According to PET-OMAD-S (machine-learned potential), Ca$_{3}$Zn$_{2}$CdS$_{3}$Se$_{3}$ (P31m, #157) has an atomic volume of 27 Å³ per atom.
According to DFT (LDA), GaAl$_{2}$As$_{3}$ (Imm2, #44) (at a pressure of 6 GPa) has an atomic volume of 21 Å³ per atom.
According to DFT-PBEsol, ScTlS$_{2}$ (P6$_{3}$/mmc, #194) ([0001], [1$\bar{1}$00] shear strain component = +5.4%) has an electron effective mass of 0.88 mₑ.
According to DFT-PBE, Ta$_{3}$GeO$_{8}$ (I$\bar{4}$2m, #121) (remark: doubtful) has a near-Fermi-level density of states (DOS, window half-width ≈ 0.4 eV) of 0.331 states/eV per atom.
According to RPBE, PtSi (F$\bar{4}$3m, #216) (at a pressure of 12 GPa) has a near-Fermi-level density of states (DOS, window half-width ≈ 0.2 eV) of 0.394 states/eV per atom and a mean Fermi speed of 9.696 10⁵ m/s.
According to DFT-PBEsol, WMo3N4 (P-6m2) has a lattice parameter a of 2.837 Å, a lattice parameter c of 11.35 Å, a mass density of 11.08 g/cc, a mean nearest-neighbour (NN) spacing of 2.144 Å, a shortest Mo–X distance (X in the first shell) of 2.138 Å and a maximum distance from Mo to its first-shell neighbors of 2.226 Å.
According to DFT-PBEsol, RbAu (Pm-3m) (remark: doubtful: the gap is so narrow that the bands may be crossed or inverted) has a calculated minimum vertical band gap of 1.475 eV.
At the LAK level, TiTaO4 (P-4m2) shows a near-Fermi-level density of states (DOS, window half-width ≈ 0.2 eV) of 0.312 states/eV per atom, a spin polarisation of the electronic states near the Fermi level of 81.98 % and a highest spin magnetic moment among all atomic sites of 0.829 Bohr magnetons.
According to optB88-vdW, Li2PbNAs (P4/mmm) (-1% biaxial strain in the (001) plane) has a lowest zone-centre optic mode frequency (negative when imaginary) of -63.21 cm^-1.
At the MACE-MPA-0 (machine-learned potential) level, NbSiC$_{2}$ (R3m, #160) (remark: without LO-TO splitting) shows a highest-frequency Γ mode without LO–TO splitting of 607 cm^-1.
At the DFT-PBE level, ZrWN$_{2}$ (P3m1, #156) (in the TiWN$_{2}$ lattice) (remark: doubtful) shows a mean Fermi speed of 2.638 10⁵ m/s.
According to DFT-PBE, Pb$_{5}$CdTe$_{6}$ (C2/m, #12) (+3% uniaxial strain parallel to [010]) has an atomic volume of 35 Å³ per atom.
According to LDA+U, ordered Cd$_{0.5}$Zn$_{0.5}$O (P$\bar{4}$m2, #115) (remark: doubtful: so small a gap may close between the k-points) has a calculated electronic band gap of 0.0 eV.
At the GFN1-xTB (tight binding) level, ordered NiGe$_{0.25}$Si$_{0.75}$ (Pm, #6) (+3% (001) biaxial strain) (remark: doubtful: it relaxed to a cell whose proportions differ from the given one's by over 8%) shows a total energy per atom referenced to zero strain of 8.448 meV per atom and an average in-plane stress (tensile positive) of 3.264 GPa.
At the PBE+D4 level, In$_{4}$TeSe$_{2}$S (P3m1, #156) shows a C33 of 40.88 GPa, a C44 of 9.61 GPa and a Poisson's ratio (Voigt–Reuss–Hill average) of 0.280.
At the DFT-PBEsol level, GeSi$_{13}$ (R3m, #160) shows a lattice parameter a of 3.852 Å, a lattice parameter c of 66.01 Å, a mass density of 2.571 g/cc, a mean nearest-neighbour (NN) spacing of 2.353 Å, a shortest Ge–X distance (X in the first shell) of 2.373 Å and a maximum distance from Ge to its first-shell neighbors of 2.399 Å.